crystal  symmetry  case  functional  mean-field Néel temperature by linear response [K]
Mn2OSe  P-4m2  transition: Néel  r2SCAN linear response, mean field  837